With r2SCAN+rVV10, we obtain for Sr₆Br₅Cl₇ (Amm2, orthorhombic) an electron m* (∥ a) of 0.40 m_e, an electron effective mass along c of 0.44 m_e and a m_e* along b of 0.47 m_e.

With r²SCAN, we obtain for TbPtSn (P6̄2m, hexagonal) a 5d orbital population per Tb atom (occupied states) of 2.1, a normalized first moment of the occupied Tb 5d projected density of states about E_F of -2.90 eV, a 5d orbital population per Pt atom (occupied states) of 9.0, a normalized first moment of the occupied Pt 5d projected density of states about E_F of -3.77 eV, a 5s orbital population per Sn atom (occupied states) of 1.3 and a normalized first moment of the occupied Sn 5s projected density of states about E_F of -8.09 eV.

Calculations on HfPd6Al (P4/mmm) with r²SCAN yield a Fermi-level density of states g(E_F) in the presence of SOC of 0.32 per eV per atom.

Calculations on CaAu₆Al (P4/mmm, tetragonal) with r²SCAN yield an unscreened Drude plasma frequency ħω_p of 5.28 eV, a smallest principal Drude plasma energy ħω_p of 4.33 eV, a quasi-static Q_LSPR (−ε_1/ε_2) at 633 nm of 1.4, a solar absorptance α_s (opaque) of 27 %, a visible light transmittance of a 10 nm film of 40 % and a spectral extent of optical hyperbolicity of 0.00 eV.

Calculations on Ba₃RuO₆ (C2/m, monoclinic) with r²SCAN yield an average volume of barium atoms by Bader partitioning of 23.8 Å3, an average volume of ruthenium atoms by Bader partitioning of 9.3 Å3 and an average volume of oxygen atoms by Bader partitioning of 14.4 Å3.

With r²SCAN, we obtain for Ba₆Pt₂AuN (R3, rhombohedral) a C15 of -3.7 GPa.

Calculations on La₁₀Bi₃Sb₃ (P6̄2m, hexagonal) with r2SCAN+rVV10 yield a Fermi-level density of states g(E_F) in the presence of SOC of 0.68 per eV per atom.

Calculations on Sc6AuAl5 (Cmmm) with r²SCAN yield a G of 32.9 GPa, an E-modulus of 87.6 GPa, a negative ratio of transverse to axial strain of 0.33, a mass density of 4.30 g cm⁻³, a bulk modulus (K) of 85.7 GPa and an elastic anisotropy index Aᵁ of 16.

With r2SCAN+U, we obtain for Sr₄FeMoO₈ (C2/m, monoclinic) a separation of the two highest valence bands in the VBM spin channel of 0.56 eV.

With r2SCAN+rVV10, we obtain for (NH₄)₂Zn₂P₆O₁₈·8H₂O (P1̄, triclinic) a calculated rate of change of the minimum vertical gap with the natural logarithm of volume of -3.38 eV and a bulk modulus (K) of 38.9 GPa.

With r²SCAN, we obtain for TaRu3Si2 (P4/mmm) an ε′(633 nm) of 12 and an Im(ε) at 633 nm of 13.

Calculations on YbIr2 (Fd-3m) with r²SCAN yield a Fermi-level DOS projected onto Yb 5d orbitals (per eV per Yb atom) of 0.16, a Fermi-level DOS projected onto Yb 4f orbitals (per eV per Yb atom) of 3.38 and a Fermi-level DOS projected onto Ir 5d orbitals (per eV per Ir atom) of 1.11.